Calculated properties

NH/W(110), surface cell area 1.14 nm²; r²SCAN+rVV10//rev-vdW-DF2; E_form per adsorbate (mean, 12.3 nm⁻², reference states NH3(g), H2(g)) -1.45 eV; E_form per adsorbate (mean, 14.1 nm⁻², reference states NH3(g), H2(g)) -1.38 eV
adlayer of iPr-amd on Cu(111), 1.41 nm² cell, iPr-amd: N,N'-diisopropylacetamidinate; optB88-vdW//rev-vdW-DF2 (remark: not checked against measurements; the surface itself rearranges; at best metastable in rev-vdW-DF2; a forced packing, past saturation); average formation energy ΔE_form per adsorbed species at 2.8 adsorbates/nm², with gaseous CH4, NH3 and H2 as references 8.09 eV
an adlayer of atomic O on Al/Sc-terminated Al3Sc(111), 1.16 nm² cell; r²SCAN+rVV10//rev-vdW-DF2 (remark: not checked against measurements; lies above a mixture of thinner and denser layers in rev-vdW-DF2); adlayer formation energy per adsorbate at 3.4/nm², with gas-phase O2 as the reference state -4.82 eV; adlayer formation energy per adsorbate at 6.9/nm², with gas-phase O2 as the reference state -4.86 eV; adlayer formation energy per adsorbate at 10.3/nm², with gas-phase O2 as the reference state -4.94 eV
SiH3* adlayer on hexagonal MoSi2(10-11) (Si termination), surface cell area 1.07 nm²; rev-vdW-DF2 (remark: not checked against measurements; at best metastable in rev-vdW-DF2); E_form per adsorbate (mean, 4.7 nm⁻², reference states SiH4(g), H2(g)) -0.52 eV; E_form per adsorbate (mean, 5.6 nm⁻², reference states SiH4(g), H2(g)) -0.46 eV; E_form per adsorbate (mean, 6.6 nm⁻², reference states SiH4(g), H2(g)) -0.38 eV
SiH/Rh(211), surface cell area 1.07 nm²; RPBE//rev-vdW-DF2 (remark: lies above a mixture of thinner and denser layers in rev-vdW-DF2); E_form per adsorbate (mean, 13.1 nm⁻², reference states SiH4(g), H2(g)) -1.16 eV
OH/Co(0001), surface cell area 0.85 nm²; RPBE//rev-vdW-DF2 (remark: not checked against measurements; at best metastable in rev-vdW-DF2); E_form per adsorbate (mean, 11.8 nm⁻², reference states H2O(g), H2(g)) 0.25 eV; E_form per adsorbate (mean, 14.1 nm⁻², reference states H2O(g), H2(g)) 0.39 eV
Me-amd-covered Al/Rh-terminated RhAl(110), 1.77 nm² cell, Me-amd: N,N'-dimethylacetamidinate; r²SCAN+rVV10//rev-vdW-DF2 (remark: not checked against measurements); average formation energy ΔE_form per adsorbed species at 4.0 adsorbates/nm², with gaseous CH4, NH3 and H2 as references 4.08 eV
F adatom layer on the NiSi (010) facet with mixed nickel/silicon termination (axis convention b < a < c), surface cell area 1.16 nm²; rev-vdW-DF2 (remark: not checked against measurements; at best metastable in rev-vdW-DF2; lies above a mixture of thinner and denser layers in rev-vdW-DF2); adlayer formation energy per adsorbate at 7.8/nm², with gas-phase F2 as the reference state -4.08 eV; adlayer formation energy per adsorbate at 8.7/nm², with gas-phase F2 as the reference state -3.96 eV
SiF/Mo(110), surface cell area 1.12 nm²; r²SCAN+rVV10//rev-vdW-DF2; average formation energy ΔE_form per adsorbed species at 13.4 adsorbates/nm², with gaseous HF, SiH4 and H2 as references -2.28 eV
Mo/N-terminated β-Mo2N(001) with an adsorbed layer of CH3O, surface cell area 1.08 nm²; optB88-vdW//rev-vdW-DF2 (remark: not checked against measurements); average formation energy ΔE_form per adsorbed species at 9.3 adsorbates/nm², with gaseous CH4, H2O and H2 as references -0.06 eV; average formation energy ΔE_form per adsorbed species at 11.1 adsorbates/nm², with gaseous CH4, H2O and H2 as references 0.24 eV
an adlayer of CHC on Al-terminated Al3Ti(110), 1.4 nm² cell; optB88-vdW//rev-vdW-DF2 (remark: not checked against measurements; the surface itself rearranges; may be far too high, as forms that rebuild the surface were set aside); E_form per adsorbate (mean, 8.6 nm⁻², reference states CH4(g), H2(g)) 3.08 eV; E_form per adsorbate (mean, 11.4 nm⁻², reference states CH4(g), H2(g)) 3.24 eV
N/Ru(10-15) adlayer system with atomic N, surface cell area 1.35 nm²; optB88-vdW//rev-vdW-DF2; adlayer formation energy per adsorbate at 0.7/nm², with gas-phase N2 as the reference state -1.10 eV; adlayer formation energy per adsorbate at 3.0/nm², with gas-phase N2 as the reference state -0.91 eV; adlayer formation energy per adsorbate at 5.9/nm², with gas-phase N2 as the reference state -0.74 eV; adlayer formation energy per adsorbate at 8.9/nm², with gas-phase N2 as the reference state -0.49 eV; adlayer formation energy per adsorbate at 11.8/nm², with gas-phase N2 as the reference state -0.25 eV
an adlayer of atomic Sc on Sc/Si-terminated ScSi(010) (axes c < a < b), 1.16 nm² cell; optB88-vdW//rev-vdW-DF2 (remark: not checked against measurements; lies above a mixture of thinner and denser layers in rev-vdW-DF2; the program warned about an electronic state); ΔE_f per adsorbate at 5.2 nm^-2 vs. Sc(s), mean 0.45 eV; ΔE_f per adsorbate at 7.7 nm^-2 vs. Sc(s), mean 0.29 eV
PtSi(011) (Si termination, axes b < a < c) with a CH3O adlayer, surface cell area 1.58 nm²; rev-vdW-DF2 (remark: not checked against measurements; the surface itself rearranges); average formation energy ΔE_form per adsorbed species at 5.7 adsorbates/nm², with gaseous CH4, H2O and H2 as references -0.37 eV; average formation energy ΔE_form per adsorbed species at 6.3 adsorbates/nm², with gaseous CH4, H2O and H2 as references -0.24 eV
an adlayer of Cp on Si-terminated NbSi2(10-12), 2.05 nm² cell; RPBE//rev-vdW-DF2 (remark: not checked against measurements; lies above a mixture of thinner and denser layers in rev-vdW-DF2); E_form per adsorbate (mean, 4.9 nm⁻², reference states CH4(g), H2(g)) 7.60 eV
adlayer of tmm on Ru/Si-terminated CsCl-type RuSi(110), 0.97 nm² cell, tmm: trimethylenemethane; r²SCAN+rVV10//rev-vdW-DF2 (remark: not checked against measurements); E_form per adsorbate (mean, 1.0 nm⁻², reference states CH4(g), H2(g)) 3.92 eV; E_form per adsorbate (mean, 2.1 nm⁻², reference states CH4(g), H2(g)) 3.94 eV; E_form per adsorbate (mean, 3.1 nm⁻², reference states CH4(g), H2(g)) 4.12 eV; E_form per adsorbate (mean, 4.1 nm⁻², reference states CH4(g), H2(g)) 4.67 eV; E_form per adsorbate (mean, 5.1 nm⁻², reference states CH4(g), H2(g)) 5.20 eV